rev-vdW-DF2 gives Ru(10-11) with adsorbed CH<sub>3</sub>C(CH)CC(CH)CH<sub>3</sub> a minimum bond length from adsorbed-species carbon to surface ruthenium of 2.02 Å and a longest intra-adsorbate C-C bond length of 1.52 Å.